Calculated properties

Se2S [P1] was studied in LDA (remark: doubtful: the cell and its end members may not have kept one structure), where its mixing enthalpy (reference states: Se and S, both in space group P3221) equals 25.92 meV per atom.